PET-OMat-S (machine-learned potential) predicts that Hf5ZrN6 (P-3m1) has a K_0 of 250 GPa.